Simulation summary

crystal, symmetry, case, method, result
Hf1 Ni2 Sb1, "Fm-3m, No. 225", -, r2SCAN, density of states within about 0.2 eV of the Fermi level 0.322 states/eV per atom; mean Fermi velocity 7.009 10⁵ m/s
Au4 Fe1 Mn1 Zn2, "P4/mmm, No. 123", -, r2SCAN, density of states within about 0.2 eV of the Fermi level 0.392 states/eV per atom; spin polarisation near the Fermi level -33.03 %; largest spin moment on one atom 4.160 μB
Co4 Fe4 Mn1 Ni1, "P4mm, No. 99", -3% uniaxial strain along [110], PBEsol, "density of states within about 0.2 eV of the Fermi level 1.342 states/eV per atom; spin polarisation near the Fermi level -6.75 %; largest spin moment on one atom 2.295 μB; energy relative to the unstrained cell 3.635 meV/atom; uniaxial stress, positive in tension -3.523 GPa"
Se2 Sn1 Te2 Zr1, "P-3m1, No. 164", -, rev-vdW-DF2, density of states within about 0.2 eV of the Fermi level 0.379 states/eV per atom
MnFe3Al2, Cmmm, at 8 GPa, r2SCAN, density of states within about 0.2 eV of the Fermi level 0.971 states/eV per atom; spin polarisation near the Fermi level -15.26 %; largest spin moment on one atom 2.156 μB
Co1 Pd1 Pt2, "P4/mmm, No. 123", -, WC, density of states within about 0.2 eV of the Fermi level 1.500 states/eV per atom; mean Fermi velocity 2.947 10⁵ m/s; spin polarisation near the Fermi level -44.92 %; largest spin moment on one atom 1.962 μB
Ti2ZnN MAX phase, -, -, vdW-DF-cx, density of states within about 0.2 eV of the Fermi level 0.552 states/eV per atom
Co3 Cu4 Nb3, "P3m1, No. 156", -, optPBE-vdW, density of states within about 0.2 eV of the Fermi level 0.903 states/eV per atom; spin polarisation near the Fermi level -40.47 %; largest spin moment on one atom 1.610 μB
Pd5 Sn1 Te2, "I4/mmm, No. 139", +1% biaxial strain in the (001) plane, r²SCAN+D3(BJ), "density of states within about 0.2 eV of the Fermi level 0.410 states/eV per atom; energy relative to the unstrained cell 1.495 meV/atom; mean in-plane stress, positive in tension 1.095 GPa"
Ge1 Ru1, "C2/m, No. 12", on the lattice of CoGe, HSE06, density of states within about 0.2 eV of the Fermi level 0.447 states/eV per atom
Co2 Ni1 Pt1 Si2, "P-4m2, No. 115", -, HSE06, density of states within about 0.2 eV of the Fermi level 0.295 states/eV per atom
Cr3Pd, Pm-3n, -, HISS, density of states within about 0.2 eV of the Fermi level 0.629 states/eV per atom
Sn2 Y1 Zn1, "P4/nmm, No. 129", +3.6% uniaxial strain along [100], vdW-DF3-opt2, density of states within about 0.2 eV of the Fermi level 0.418 states/eV per atom
La1 Lu1 P2, "P4/mmm, No. 123", -, HSE06, density of states within about 0.2 eV of the Fermi level 0.032 states/eV per atom
Ag1 F1 O2, "C2221, No. 20", -, r²SCAN+D3(BJ), density of states within about 0.2 eV of the Fermi level 0.143 states/eV per atom
Pd3 Si4, "R-3m, No. 166", -1.2% biaxial strain in the (0001) plane, HLE17, density of states within about 0.2 eV of the Fermi level 0.389 states/eV per atom
Mo1 Ta4 Zr1, "Amm2, No. 38", -3% biaxial strain in the (010) plane, r2SCAN, "density of states within about 0.2 eV of the Fermi level 1.255 states/eV per atom; energy relative to the unstrained cell 23.64 meV/atom; mean in-plane stress, positive in tension -7.086 GPa"
Nb1 Pt1 Ta1, "P4/nmm, No. 129", -, HSE06, density of states within about 0.2 eV of the Fermi level 0.579 states/eV per atom
Fe4 Ga1 Ir2 Sn1, "P-4m2, No. 115", on the lattice of Fe4Ir2GaGe, HSE06, density of states within about 0.2 eV of the Fermi level 0.264 states/eV per atom; spin polarisation near the Fermi level 8.39 %; largest spin moment on one atom 3.320 μB
Ga2 Sr1 Y1 Zn2, "P-3m1, No. 164", -, LDA (VWN), density of states within about 0.2 eV of the Fermi level 0.416 states/eV per atom
Ga1 La2 Te1, "R-3m, No. 166", -, N12, density of states within about 0.2 eV of the Fermi level 0.634 states/eV per atom; mean Fermi velocity 3.465 10⁵ m/s; energy relative to the Cmcm structure 112.6 meV/atom
ordered La2Ru2Al0.5Ga0.5, "C2, No. 5", -1.2% biaxial strain in the (100) plane, PBEsol, "density of states within about 0.2 eV of the Fermi level 0.612 states/eV per atom; energy relative to the unstrained cell 1.843 meV/atom; mean in-plane stress, positive in tension -1.065 GPa"
Ag4 In3 Y2, "P-3m1, No. 164", -, HSE06, density of states within about 0.2 eV of the Fermi level 0.253 states/eV per atom
Al1 C2 Ge1 Mo4, "P-6m2, No. 187", -, r2SCAN, density of states within about 0.2 eV of the Fermi level 0.540 states/eV per atom; shear modulus (Hill average) 104.9 GPa; Young's modulus (Hill average) 269.7 GPa; elastic constant C11 321.7 GPa; elastic constant C12 110.3 GPa; elastic constant C13 171.6 GPa